Compound; Case; Method; Remark; Result
gas-phase ligand exchange NbH3Cp2 + AlCl3 → NbH2Cp2Cl + AlHCl2; -; transition-state theory with Eckart tunneling on ωB97M-V//ωB97X-D3(BJ); "not checked against measurements; overstated, as the saddle lies below the reactants; the pair may be trapped as a complex"; "log10 of the rate constant in cm³ molecule⁻¹ s⁻¹ (100 °C, high-pressure limit) -18.3; log10 of the rate constant in cm³ molecule⁻¹ s⁻¹ (200 °C, high-pressure limit) -16.3; log10 of the rate constant in cm³ molecule⁻¹ s⁻¹ (300 °C, high-pressure limit) -15.4; log10 of the rate constant in cm³ molecule⁻¹ s⁻¹ (400 °C, high-pressure limit) -15.2"
the gas-phase ligand exchange Ir(acac)(CO)2 + AlH(CH3)2 → IrH(CO)2 + Al(acac)(CH3)2; acac: acetylacetonate; transition-state theory with Eckart tunneling on r2SCAN-D4//ωB97X-D3(BJ); "not checked against measurements; a lower saddle may exist; overstated, as the saddle lies below the reactants"; "log10 of the rate constant in cm³ molecule⁻¹ s⁻¹ (100 °C, high-pressure limit) -9.5; log10 of the rate constant in cm³ molecule⁻¹ s⁻¹ (200 °C, high-pressure limit) -9.9; log10 of the rate constant in cm³ molecule⁻¹ s⁻¹ (300 °C, high-pressure limit) -10.7; log10 of the rate constant in cm³ molecule⁻¹ s⁻¹ (400 °C, high-pressure limit) -11.4"
gas-phase ligand exchange Cu(P(CH3)3)(acac) + BH3 → CuH(P(CH3)3) + BH2OC(CH3)(CHC(CH3)(O)); acac: acetylacetonate; transition-state theory with Eckart tunneling on PBE0-D3(BJ)//ωB97X-D3(BJ); not checked against measurements; "log10 of the rate constant in cm³ molecule⁻¹ s⁻¹ (100 °C, high-pressure limit) -16.5; log10 of the rate constant in cm³ molecule⁻¹ s⁻¹ (200 °C, high-pressure limit) -16.0; log10 of the rate constant in cm³ molecule⁻¹ s⁻¹ (300 °C, high-pressure limit) -15.6; log10 of the rate constant in cm³ molecule⁻¹ s⁻¹ (400 °C, high-pressure limit) -15.3"
gas-phase protolysis SiCl(CH3)3 + CH3C(O)OH → Si(CH3)3(OC(CH3)(O)) + HCl; -; transition-state theory with Eckart tunneling on r2SCAN-D4//ωB97X-D3(BJ); the same calculation in ωB97M-V missed its lab check on rates; "log10 of the rate constant in cm³ molecule⁻¹ s⁻¹ (100 °C, high-pressure limit) -27.2; log10 of the rate constant in cm³ molecule⁻¹ s⁻¹ (200 °C, high-pressure limit) -24.7; log10 of the rate constant in cm³ molecule⁻¹ s⁻¹ (300 °C, high-pressure limit) -23.0; log10 of the rate constant in cm³ molecule⁻¹ s⁻¹ (400 °C, high-pressure limit) -21.9"
homogeneous gas-phase silylation step VCl4 + SiHCl3 → V(SiCl3)Cl3 + HCl; -; transition-state theory with Eckart tunneling on PW6B95-D3(BJ)//ωB97X-D3(BJ); "not checked against measurements; spin-contaminated"; "log10 of the rate constant in cm³ molecule⁻¹ s⁻¹ (100 °C, high-pressure limit) -37.6; log10 of the rate constant in cm³ molecule⁻¹ s⁻¹ (200 °C, high-pressure limit) -32.6; log10 of the rate constant in cm³ molecule⁻¹ s⁻¹ (300 °C, high-pressure limit) -29.4; log10 of the rate constant in cm³ molecule⁻¹ s⁻¹ (400 °C, high-pressure limit) -27.0"
vapor-phase conversion of SiCl2(CH2CH3)2 and Zn(C2H5)2 into SiCl(CH2CH3)3 and Zn(C2H5)Cl by exchange of ligands; -; transition-state theory with Eckart tunneling on r2SCAN-D4//ωB97X-D3(BJ); not checked against measurements; "log10 of the rate constant in cm³ molecule⁻¹ s⁻¹ (100 °C, high-pressure limit) -31.5; log10 of the rate constant in cm³ molecule⁻¹ s⁻¹ (200 °C, high-pressure limit) -28.3; log10 of the rate constant in cm³ molecule⁻¹ s⁻¹ (300 °C, high-pressure limit) -26.1; log10 of the rate constant in cm³ molecule⁻¹ s⁻¹ (400 °C, high-pressure limit) -24.6"
the gas-phase protolysis PtF6 + HBr → PtBrF5 + HF; -; transition-state theory with Eckart tunneling on CCSD(T)//ωB97X-D3(BJ); "the same calculation in ωB97M-V missed its lab check on rates; in ωB97M-V at 300 °C it's limited by collisions, so only an upper bound; overstated, as the saddle lies below the reactants; strong spin-orbit coupling is left out; its basis overbinds saddles with such heavy atoms, so the barrier is probably too low"; "log10 of the rate constant in cm³ molecule⁻¹ s⁻¹ (100 °C, high-pressure limit) -9.6; log10 of the rate constant in cm³ molecule⁻¹ s⁻¹ (200 °C, high-pressure limit) -9.5; log10 of the rate constant in cm³ molecule⁻¹ s⁻¹ (300 °C, high-pressure limit) -9.5; log10 of the rate constant in cm³ molecule⁻¹ s⁻¹ (400 °C, high-pressure limit) -9.4"
gas-phase reaction Al(CH3O)2(CH3) + CH3OH → Al(CH3O)3 + CH4; -; transition-state theory with Eckart tunneling on ωB97M-V//ωB97X-D3(BJ); "this method missed its lab check on rates; overstated, as the saddle lies below the reactants"; "log10 of the rate constant in cm³ molecule⁻¹ s⁻¹ (100 °C, high-pressure limit) -13.5; log10 of the rate constant in cm³ molecule⁻¹ s⁻¹ (200 °C, high-pressure limit) -13.7; log10 of the rate constant in cm³ molecule⁻¹ s⁻¹ (300 °C, high-pressure limit) -13.8; log10 of the rate constant in cm³ molecule⁻¹ s⁻¹ (400 °C, high-pressure limit) -13.8"
gas-phase protolysis Ni(CH2CHCH2)Cp + PH3 → Ni(PH2)Cp + CH3CHCH2; -; transition-state theory with Eckart tunneling on r2SCAN-D4//ωB97X-D3(BJ); "the same calculation in ωB97M-V missed its lab check on rates; needs a change of spin, so may be far slower"; "log10 of the rate constant in cm³ molecule⁻¹ s⁻¹ (100 °C, singlet path, high-pressure limit) -20.5; log10 of the rate constant in cm³ molecule⁻¹ s⁻¹ (200 °C, singlet path, high-pressure limit) -19.0; log10 of the rate constant in cm³ molecule⁻¹ s⁻¹ (300 °C, singlet path, high-pressure limit) -18.0; log10 of the rate constant in cm³ molecule⁻¹ s⁻¹ (400 °C, singlet path, high-pressure limit) -17.3"
gas-phase ligand exchange Pt(CH3)3Cp + Al(CH3)3 → Pt(CH3)4 + Al(CH3)2Cp; -; transition-state theory with Eckart tunneling on PBE0-D3(BJ)//ωB97X-D3(BJ); not checked against measurements; "log10 of the rate constant in cm³ molecule⁻¹ s⁻¹ (100 °C, high-pressure limit) -25.8; log10 of the rate constant in cm³ molecule⁻¹ s⁻¹ (200 °C, high-pressure limit) -22.4; log10 of the rate constant in cm³ molecule⁻¹ s⁻¹ (300 °C, high-pressure limit) -20.9; log10 of the rate constant in cm³ molecule⁻¹ s⁻¹ (400 °C, high-pressure limit) -20.0"
the gas-phase protolysis Al(CH3CH(CH3)O)(CH3)2 + N2H4 → Al(CH3CH(CH3)O)(NH2NH)(CH3) + CH4; -; transition-state theory with Eckart tunneling on CCSD(T)//ωB97X-D3(BJ); the same calculation in ωB97M-V missed its lab check on rates; "log10 of the rate constant in cm³ molecule⁻¹ s⁻¹ (100 °C, high-pressure limit) -18.9; log10 of the rate constant in cm³ molecule⁻¹ s⁻¹ (200 °C, high-pressure limit) -18.2; log10 of the rate constant in cm³ molecule⁻¹ s⁻¹ (300 °C, high-pressure limit) -17.7; log10 of the rate constant in cm³ molecule⁻¹ s⁻¹ (400 °C, high-pressure limit) -17.3"
the gas-phase protolysis Ir(acac)(CO)2 + PH3 → Ir(PH2)(CO)2 + Hacac; Hacac: acetylacetone (enol), acac: acetylacetonate; transition-state theory with Eckart tunneling on PBE0-D3(BJ)//ωB97X-D3(BJ); "the same calculation in ωB97M-V missed its lab check on rates; in ωB97M-V at 300 °C it's limited by the products' separation, so only an upper bound"; "log10 of the rate constant in cm³ molecule⁻¹ s⁻¹ (100 °C, high-pressure limit) -24.9; log10 of the rate constant in cm³ molecule⁻¹ s⁻¹ (200 °C, high-pressure limit) -21.1; log10 of the rate constant in cm³ molecule⁻¹ s⁻¹ (300 °C, high-pressure limit) -18.6; log10 of the rate constant in cm³ molecule⁻¹ s⁻¹ (400 °C, high-pressure limit) -16.9"
gas-phase reaction Mo(cyclo[CH2CHCHCHCHCHCH])(CO)2 + Si(CH3)(OSiH3)3 → Mo(cyclo[CH2CHCHCHCHCHCH])(Si(OSiH3)3)(CH3)(CO)2; "second reactant: a molecular model of a methyl; surface modeled: a low-k organosilicate"; transition-state theory with Eckart tunneling on PW6B95-D3(BJ)//ωB97X-D3(BJ); not checked against measurements; "log10 of the rate constant in cm³ molecule⁻¹ s⁻¹ (100 °C, high-pressure limit) -19.3; log10 of the rate constant in cm³ molecule⁻¹ s⁻¹ (200 °C, high-pressure limit) -19.0; log10 of the rate constant in cm³ molecule⁻¹ s⁻¹ (300 °C, high-pressure limit) -18.7; log10 of the rate constant in cm³ molecule⁻¹ s⁻¹ (400 °C, high-pressure limit) -18.5"
gas-phase reaction of Ni(acac)2 with SiH2Cl2 to form Ni(SiHCl2)(acac) and acetylacetone (Hacac); Hacac: acetylacetone (enol), acac: acetylacetonate; transition-state theory with Eckart tunneling on ωB97M-V//ωB97X-D3(BJ); "not checked against measurements; a ground state's spin is unsure; needs a change of spin, so may be far slower"; "log10 of the rate constant in cm³ molecule⁻¹ s⁻¹ (100 °C, triplet path, high-pressure limit) -33.1; log10 of the rate constant in cm³ molecule⁻¹ s⁻¹ (200 °C, triplet path, high-pressure limit) -29.4; log10 of the rate constant in cm³ molecule⁻¹ s⁻¹ (300 °C, triplet path, high-pressure limit) -26.9; log10 of the rate constant in cm³ molecule⁻¹ s⁻¹ (400 °C, triplet path, high-pressure limit) -25.1"
vapor-phase conversion of WH2(O)F2 and SiH4 into WH3(O)F and SiH3F by exchange of ligands; -; transition-state theory with Eckart tunneling on PW6B95-D3(BJ)//ωB97X-D3(BJ) (ωB97X-V for some structures); not checked against measurements; "log10 of the rate constant in cm³ molecule⁻¹ s⁻¹ (100 °C, high-pressure limit) -18.6; log10 of the rate constant in cm³ molecule⁻¹ s⁻¹ (200 °C, high-pressure limit) -17.5; log10 of the rate constant in cm³ molecule⁻¹ s⁻¹ (300 °C, high-pressure limit) -16.8; log10 of the rate constant in cm³ molecule⁻¹ s⁻¹ (400 °C, high-pressure limit) -16.2"